Computed values

Y$_3$Pd$_7$Au$_2$ (#10) was studied in r²SCAN+rVV10, where its volumetric mass density equals 11.26 g cm⁻³, its energy relative to the most stable decomposition products equals -7 meV atom⁻¹, its cohesive energy of the solid equals 5.22 eV atom⁻¹ and its DOS(E$_F$) equals 0.13 per eV per atom. Within r²SCAN, MgSn(BO$_3$)$_2$ (#148) is found to have a volumetric mass density of 4.51 g cm⁻³, an energy relative to the most stable decomposition products of -22 meV atom⁻¹ and a cohesive energy of the solid of 5.95 eV atom⁻¹. ScMgPdIn (#216) was studied in r²SCAN, where its volumetric mass density equals 6.51 g cm⁻³, its energy relative to the most stable decomposition products equals 89 meV atom⁻¹, its cohesive energy of the solid equals 3.63 eV atom⁻¹ and its DOS(E$_F$) equals 0.30 per eV per atom. Ba$_2$Re$_6$S$_{11}$ (#167) was studied in r²SCAN, where its volumetric mass density equals 7.31 g cm⁻³, its energy relative to the most stable decomposition products equals -73 meV atom⁻¹ and its cohesive energy of the solid equals 5.30 eV atom⁻¹.